DFT results

Mo5As4 (I4/m), r2SCAN structure | HSE06 + Boltzmann transport with a constant mean free path (remark: the same calculation in r2SCAN missed its lab check; a component's sign depends on the scattering that is assumed; so anisotropic that a polycrystal's value can lie far from the mean) | ordinary R_H (B ∥ a, B → 0, 295 K): -3.11 ×10⁻¹⁰ m³/C | initial slope dρ_H/dB of the ordinary Hall resistivity at 295 K for B ∥ c (negative if electron-like): 6.04 ×10⁻¹⁰ m³/C | orientationally averaged weak-field ordinary Hall coefficient at 295 K: -0.059 ×10⁻¹⁰ m³/C
β-MoB (Cmcm), r2SCAN structure, axes c < a < b | HSE06 + Boltzmann transport with a constant mean free path (remark: the same calculation in r2SCAN missed its lab check) | ordinary R_H (B ∥ a, B → 0, 295 K): -0.481 ×10⁻¹⁰ m³/C | ordinary Hall effect (OHE) coefficient in a weak b-axis magnetic field at 295 K (negative for electrons): -0.555 ×10⁻¹⁰ m³/C | initial slope dρ_H/dB of the ordinary Hall resistivity at 295 K for B ∥ c (negative if electron-like): -1.15 ×10⁻¹⁰ m³/C | orientationally averaged weak-field ordinary Hall coefficient at 295 K: -0.727 ×10⁻¹⁰ m³/C
tetragonal Ta3Ca2Na2O10 (I4/mmm, No. 139), r2SCAN-relaxed structure | LAK + Boltzmann transport with a constant relaxation time (remark: the same calculation in r2SCAN missed its lab check on Hall coefficients for a constant mean free path; the mean Hall coefficient's sign depends on the scattering that is assumed; may not be converged; so anisotropic that a polycrystal's value can lie far from the mean; numerically unsure, as it hardly conducts in one direction) | ordinary R_H (B ∥ a, B → 0, 295 K): 22.3 ×10⁻¹⁰ m³/C | initial slope dρ_H/dB of the ordinary Hall resistivity at 295 K for B ∥ c (negative if electron-like): -14.3 ×10⁻¹⁰ m³/C | orientationally averaged weak-field ordinary Hall coefficient at 295 K: 10.1 ×10⁻¹⁰ m³/C
tetragonal Ca5Si3 (I4/mcm, No. 140), r2SCAN-relaxed structure | HSE06 + Boltzmann transport with a constant mean free path (remark: the same calculation in r2SCAN missed its lab check; the structure isn't fully relaxed; its Fermi surface is small, so slight doping could change this greatly; the mean Hall coefficient's sign depends on the scattering that is assumed) | ordinary R_H (B ∥ a, B → 0, 295 K): 45.5 ×10⁻¹⁰ m³/C | initial slope dρ_H/dB of the ordinary Hall resistivity at 295 K for B ∥ c (negative if electron-like): -114 ×10⁻¹⁰ m³/C | orientationally averaged weak-field ordinary Hall coefficient at 295 K: -7.55 ×10⁻¹⁰ m³/C
tetragonal In3Zr (I4/mmm, No. 139), r2SCAN-relaxed structure | PBEsol + Boltzmann transport with a constant mean free path (remark: the same calculation in r2SCAN missed its lab check; so anisotropic that a polycrystal's value can lie far from the mean) | ordinary R_H (B ∥ a, B → 0, 295 K): -1.67 ×10⁻¹⁰ m³/C | initial slope dρ_H/dB of the ordinary Hall resistivity at 295 K for B ∥ c (negative if electron-like): -0.698 ×10⁻¹⁰ m³/C | orientationally averaged weak-field ordinary Hall coefficient at 295 K: -1.35 ×10⁻¹⁰ m³/C
tetragonal Sn4Rh (I4_1/acd, No. 142), r2SCAN-relaxed structure | r2SCAN+SOC + Boltzmann transport with a constant mean free path (remark: the same calculation in r2SCAN missed its lab check; a component's sign depends on the scattering that is assumed) | ordinary R_H (B ∥ a, B → 0, 295 K): 1.43 ×10⁻¹⁰ m³/C | initial slope dρ_H/dB of the ordinary Hall resistivity at 295 K for B ∥ c (negative if electron-like): -3.30 ×10⁻¹⁰ m³/C | orientationally averaged weak-field ordinary Hall coefficient at 295 K: -0.150 ×10⁻¹⁰ m³/C
cubic Ni2W3N (P4_132, No. 213), r2SCAN-relaxed structure | r2SCAN+SOC + Boltzmann transport with a constant relaxation time (remark: the same calculation in r2SCAN missed its lab check on Hall coefficients for a constant mean free path) | ordinary R_H at 295 K (low-field limit, negative if electron-like): 2.45 ×10⁻¹⁰ m³/C
Re2SbO6 (C2/c), r2SCAN structure, axes b < c < a | HSE06 + Boltzmann transport with a constant relaxation time (remark: the same calculation in r2SCAN missed its lab check on Hall coefficients for a constant mean free path; so anisotropic that a polycrystal's value can lie far from the mean; numerically unsure, as it hardly conducts in one direction) | orientationally averaged weak-field ordinary Hall coefficient at 295 K: -4.76 ×10⁻¹⁰ m³/C
delta-YH2 (Fm-3m), r2SCAN structure | r2SCAN+SOC + Boltzmann transport with a constant relaxation time (remark: the same calculation in r2SCAN missed its lab check on Hall coefficients for a constant mean free path) | ordinary R_H at 295 K (low-field limit, negative if electron-like): -0.049 ×10⁻¹⁰ m³/C
orthorhombic GaCa (Cmcm, No. 63), r2SCAN-optimized geometry with lattice parameters a < c < b | r2SCAN + Boltzmann transport with a constant mean free path (remark: this method missed its lab check; the lattice has imaginary phonons at 295 K in one or more functionals; so anisotropic that a polycrystal's value can lie far from the mean) | ordinary R_H (B ∥ a, B → 0, 295 K): 16.4 ×10⁻¹⁰ m³/C | ordinary Hall effect (OHE) coefficient in a weak b-axis magnetic field at 295 K (negative for electrons): -1.03 ×10⁻¹⁰ m³/C | initial slope dρ_H/dB of the ordinary Hall resistivity at 295 K for B ∥ c (negative if electron-like): -1.30 ×10⁻¹⁰ m³/C | orientationally averaged weak-field ordinary Hall coefficient at 295 K: 4.70 ×10⁻¹⁰ m³/C
orthorhombic CuTiSi (Pnma, No. 62), r²SCAN meta-GGA geometry, axes labelled c, a, b from longest to shortest | r2SCAN + Boltzmann transport with a constant mean free path (remark: this method missed its lab check) | ordinary R_H (B ∥ a, B → 0, 295 K): 1.73 ×10⁻¹⁰ m³/C | ordinary Hall effect (OHE) coefficient in a weak b-axis magnetic field at 295 K (negative for electrons): 5.38 ×10⁻¹⁰ m³/C | initial slope dρ_H/dB of the ordinary Hall resistivity at 295 K for B ∥ c (negative if electron-like): 1.23 ×10⁻¹⁰ m³/C | orientationally averaged weak-field ordinary Hall coefficient at 295 K: 2.78 ×10⁻¹⁰ m³/C
orthorhombic Pt5Ti3 (Ibam, No. 72), r2SCAN-optimized geometry with lattice parameters a < c < b | LAK + Boltzmann transport with a constant mean free path (remark: the same calculation in r2SCAN missed its lab check) | ordinary R_H (B ∥ a, B → 0, 295 K): -0.074 ×10⁻¹⁰ m³/C | ordinary Hall effect (OHE) coefficient in a weak b-axis magnetic field at 295 K (negative for electrons): 1.51 ×10⁻¹⁰ m³/C | initial slope dρ_H/dB of the ordinary Hall resistivity at 295 K for B ∥ c (negative if electron-like): 3.12 ×10⁻¹⁰ m³/C | orientationally averaged weak-field ordinary Hall coefficient at 295 K: 1.52 ×10⁻¹⁰ m³/C
tetragonal Sn5Na (P-42_1m, No. 113), r2SCAN-relaxed structure | HSE06 + Boltzmann transport with a constant mean free path (remark: the same calculation in r2SCAN missed its lab check; so anisotropic that a polycrystal's value can lie far from the mean) | ordinary R_H (B ∥ a, B → 0, 295 K): -32.9 ×10⁻¹⁰ m³/C | initial slope dρ_H/dB of the ordinary Hall resistivity at 295 K for B ∥ c (negative if electron-like): -0.903 ×10⁻¹⁰ m³/C | orientationally averaged weak-field ordinary Hall coefficient at 295 K: -22.2 ×10⁻¹⁰ m³/C
RuAl6 (Cmcm), r2SCAN structure, axes b < a < c | r2SCAN+SOC + Boltzmann transport with a constant mean free path (remark: the same calculation in r2SCAN missed its lab check; a component's sign depends on the scattering that is assumed; so anisotropic that a polycrystal's value can lie far from the mean) | ordinary R_H (B ∥ a, B → 0, 295 K): -1.17 ×10⁻¹⁰ m³/C | ordinary Hall effect (OHE) coefficient in a weak b-axis magnetic field at 295 K (negative for electrons): -2.94 ×10⁻¹⁰ m³/C | initial slope dρ_H/dB of the ordinary Hall resistivity at 295 K for B ∥ c (negative if electron-like): 12.1 ×10⁻¹⁰ m³/C | orientationally averaged weak-field ordinary Hall coefficient at 295 K: 2.66 ×10⁻¹⁰ m³/C
tetragonal Ga4Ba (I4/mmm, No. 139), r2SCAN-relaxed structure | PBEsol + Boltzmann transport with a constant mean free path (remark: the same calculation in r2SCAN missed its lab check; the mean Hall coefficient's sign depends on the scattering that is assumed) | ordinary R_H (B ∥ a, B → 0, 295 K): -0.855 ×10⁻¹⁰ m³/C | initial slope dρ_H/dB of the ordinary Hall resistivity at 295 K for B ∥ c (negative if electron-like): -4.92 ×10⁻¹⁰ m³/C | orientationally averaged weak-field ordinary Hall coefficient at 295 K: -2.21 ×10⁻¹⁰ m³/C
Cs (P63/mmc) | r2SCAN + Boltzmann transport with electron-phonon scattering (remark: this method missed its lab check on Hall coefficients for a constant mean free path) | ordinary R_H (B ∥ a, B → 0, 295 K): -7.81 ×10⁻¹⁰ m³/C | initial slope dρ_H/dB of the ordinary Hall resistivity at 295 K for B ∥ c (negative if electron-like): -7.46 ×10⁻¹⁰ m³/C | orientationally averaged weak-field ordinary Hall coefficient at 295 K: -7.69 ×10⁻¹⁰ m³/C | phonon-limited μ_H at 295 K (from directional averages): 110 cm² V⁻¹ s⁻¹
Zr2Ni12P7 (P-6), r2SCAN structure | r2SCAN + Boltzmann transport with a constant relaxation time (remark: this method missed its lab check on Hall coefficients for a constant mean free path; the mean Hall coefficient's sign depends on the scattering that is assumed; so anisotropic that a polycrystal's value can lie far from the mean) | ordinary R_H (B ∥ a, B → 0, 295 K): 5.63 ×10⁻¹⁰ m³/C | initial slope dρ_H/dB of the ordinary Hall resistivity at 295 K for B ∥ c (negative if electron-like): -6.33 ×10⁻¹⁰ m³/C | orientationally averaged weak-field ordinary Hall coefficient at 295 K: 1.65 ×10⁻¹⁰ m³/C
tetragonal Cu2LuSi2 (I4/mmm, No. 139), r2SCAN-relaxed structure | r2SCAN+SOC + Boltzmann transport with a constant relaxation time (remark: the same calculation in r2SCAN missed its lab check on Hall coefficients for a constant mean free path) | ordinary R_H (B ∥ a, B → 0, 295 K): 1.23 ×10⁻¹⁰ m³/C | initial slope dρ_H/dB of the ordinary Hall resistivity at 295 K for B ∥ c (negative if electron-like): 0.271 ×10⁻¹⁰ m³/C | orientationally averaged weak-field ordinary Hall coefficient at 295 K: 0.913 ×10⁻¹⁰ m³/C
tetragonal Ni2LuGe2 (I4/mmm, No. 139), r2SCAN-relaxed structure | r2SCAN+SOC + Boltzmann transport with a constant mean free path (remark: the same calculation in r2SCAN missed its lab check; the mean Hall coefficient's sign depends on the scattering that is assumed) | ordinary R_H (B ∥ a, B → 0, 295 K): 0.542 ×10⁻¹⁰ m³/C | initial slope dρ_H/dB of the ordinary Hall resistivity at 295 K for B ∥ c (negative if electron-like): -1.02 ×10⁻¹⁰ m³/C | orientationally averaged weak-field ordinary Hall coefficient at 295 K: 0.022 ×10⁻¹⁰ m³/C
spinel Zr2CuS4, r2SCAN-relaxed structure | r2SCAN+SOC + Boltzmann transport with a constant mean free path (remark: the same calculation in r2SCAN missed its lab check) | ordinary R_H at 295 K (low-field limit, negative if electron-like): -8.19 ×10⁻¹⁰ m³/C
CsCl-type AlRh, r2SCAN-relaxed structure | r2SCAN+SOC + Boltzmann transport with a constant mean free path (remark: the same calculation in r2SCAN missed its lab check; the mean Hall coefficient's sign depends on the scattering that is assumed) | ordinary R_H at 295 K (low-field limit, negative if electron-like): -2.03 ×10⁻¹⁰ m³/C
NiPdSi (P-62m), r2SCAN structure | HSE06 + Boltzmann transport with a constant mean free path (remark: the same calculation in r2SCAN missed its lab check; the mean Hall coefficient's sign depends on the scattering that is assumed) | ordinary R_H (B ∥ a, B → 0, 295 K): 6.81 ×10⁻¹⁰ m³/C | initial slope dρ_H/dB of the ordinary Hall resistivity at 295 K for B ∥ c (negative if electron-like): -7.45 ×10⁻¹⁰ m³/C | orientationally averaged weak-field ordinary Hall coefficient at 295 K: 2.06 ×10⁻¹⁰ m³/C
MgNi6Ge6 (P6/mmm), r2SCAN structure | PBEsol + Boltzmann transport with a constant mean free path (remark: the same calculation in r2SCAN missed its lab check; so anisotropic that a polycrystal's value can lie far from the mean) | ordinary R_H (B ∥ a, B → 0, 295 K): -1.88 ×10⁻¹⁰ m³/C | initial slope dρ_H/dB of the ordinary Hall resistivity at 295 K for B ∥ c (negative if electron-like): -4.82 ×10⁻¹⁰ m³/C | orientationally averaged weak-field ordinary Hall coefficient at 295 K: -2.86 ×10⁻¹⁰ m³/C
orthorhombic Ga4NiY (Cmcm, No. 63), r2SCAN-optimized geometry with lattice parameters a < c < b | r2SCAN+SOC + Boltzmann transport with a constant mean free path (remark: the same calculation in r2SCAN missed its lab check) | ordinary R_H (B ∥ a, B → 0, 295 K): -0.068 ×10⁻¹⁰ m³/C | ordinary Hall effect (OHE) coefficient in a weak b-axis magnetic field at 295 K (negative for electrons): 2.84 ×10⁻¹⁰ m³/C | initial slope dρ_H/dB of the ordinary Hall resistivity at 295 K for B ∥ c (negative if electron-like): 3.41 ×10⁻¹⁰ m³/C | orientationally averaged weak-field ordinary Hall coefficient at 295 K: 2.06 ×10⁻¹⁰ m³/C
tetragonal Ni2MgLa2 (P4/mbm, No. 127), r2SCAN-relaxed structure | HSE06 + Boltzmann transport with a constant relaxation time (remark: the same calculation in r2SCAN missed its lab check on Hall coefficients for a constant mean free path) | ordinary R_H (B ∥ a, B → 0, 295 K): -0.286 ×10⁻¹⁰ m³/C | initial slope dρ_H/dB of the ordinary Hall resistivity at 295 K for B ∥ c (negative if electron-like): -1.21 ×10⁻¹⁰ m³/C | orientationally averaged weak-field ordinary Hall coefficient at 295 K: -0.593 ×10⁻¹⁰ m³/C
hexagonal Sn6Nb6Y (P6/mmm, No. 191), r2SCAN-relaxed structure | HSE06 + Boltzmann transport with a constant mean free path (remark: the same calculation in r2SCAN missed its lab check) | ordinary R_H (B ∥ a, B → 0, 295 K): 7.09 ×10⁻¹⁰ m³/C | initial slope dρ_H/dB of the ordinary Hall resistivity at 295 K for B ∥ c (negative if electron-like): 36.3 ×10⁻¹⁰ m³/C | orientationally averaged weak-field ordinary Hall coefficient at 295 K: 16.8 ×10⁻¹⁰ m³/C
orthorhombic NiTiSi (Pnma, No. 62), r²SCAN meta-GGA geometry, axes labelled c, a, b from longest to shortest | r2SCAN + Boltzmann transport with a constant relaxation time (remark: this method missed its lab check on Hall coefficients for a constant mean free path) | ordinary R_H (B ∥ a, B → 0, 295 K): -153 ×10⁻¹⁰ m³/C | ordinary Hall effect (OHE) coefficient in a weak b-axis magnetic field at 295 K (negative for electrons): 41.7 ×10⁻¹⁰ m³/C | initial slope dρ_H/dB of the ordinary Hall resistivity at 295 K for B ∥ c (negative if electron-like): 0.542 ×10⁻¹⁰ m³/C | orientationally averaged weak-field ordinary Hall coefficient at 295 K: -36.9 ×10⁻¹⁰ m³/C
tetragonal Cu2KSe2 (I4/mmm, No. 139), r2SCAN-relaxed structure | HSE06 + Boltzmann transport with a constant mean free path (remark: the same calculation in r2SCAN missed its lab check; so anisotropic that a polycrystal's value can lie far from the mean) | ordinary R_H (B ∥ a, B → 0, 295 K): 3.93 ×10⁻¹⁰ m³/C | initial slope dρ_H/dB of the ordinary Hall resistivity at 295 K for B ∥ c (negative if electron-like): 2.23 ×10⁻¹⁰ m³/C | orientationally averaged weak-field ordinary Hall coefficient at 295 K: 3.36 ×10⁻¹⁰ m³/C
AlB2-type TaB2 (P6/mmm, No. 191), r2SCAN-relaxed structure | r2SCAN+SOC + Boltzmann transport with a constant relaxation time (remark: the same calculation in r2SCAN missed its lab check on Hall coefficients for a constant mean free path) | ordinary R_H (B ∥ a, B → 0, 295 K): -1.18 ×10⁻¹⁰ m³/C | initial slope dρ_H/dB of the ordinary Hall resistivity at 295 K for B ∥ c (negative if electron-like): -1.01 ×10⁻¹⁰ m³/C | orientationally averaged weak-field ordinary Hall coefficient at 295 K: -1.13 ×10⁻¹⁰ m³/C
gamma-CuTi (P4/nmm, No. 129), r2SCAN-relaxed structure | LAK + Boltzmann transport with a constant mean free path (remark: the same calculation in r2SCAN missed its lab check; a component's sign depends on the scattering that is assumed) | ordinary R_H (B ∥ a, B → 0, 295 K): 1.16 ×10⁻¹⁰ m³/C | initial slope dρ_H/dB of the ordinary Hall resistivity at 295 K for B ∥ c (negative if electron-like): 0.643 ×10⁻¹⁰ m³/C | orientationally averaged weak-field ordinary Hall coefficient at 295 K: 0.990 ×10⁻¹⁰ m³/C
Al2CuMg (Cmcm), r2SCAN structure, axes a < c < b | PBEsol + Boltzmann transport with a constant mean free path (remark: the same calculation in r2SCAN missed its lab check) | ordinary R_H (B ∥ a, B → 0, 295 K): 2.81 ×10⁻¹⁰ m³/C | ordinary Hall effect (OHE) coefficient in a weak b-axis magnetic field at 295 K (negative for electrons): 3.40 ×10⁻¹⁰ m³/C | initial slope dρ_H/dB of the ordinary Hall resistivity at 295 K for B ∥ c (negative if electron-like): 2.69 ×10⁻¹⁰ m³/C | orientationally averaged weak-field ordinary Hall coefficient at 295 K: 2.97 ×10⁻¹⁰ m³/C
δ-TiN | RPBE + Boltzmann transport with electron-phonon scattering (remark: the same calculation in r2SCAN missed its lab check on Hall coefficients for a constant mean free path) | ordinary R_H at 295 K (low-field limit, negative if electron-like): -0.968 ×10⁻¹⁰ m³/C | 295 K carrier Hall mobility (phonon scattering only): 5.4 cm² V⁻¹ s⁻¹